Calculated properties

PtNiBa2O6 [R-3m, No. 166] / r2SCAN+U / volume: 13.7 Å³ per atom
Ni3Ca4O10 [Pbca, No. 61] / DFT (r2SCAN) / volume: 11.2 Å³ per atom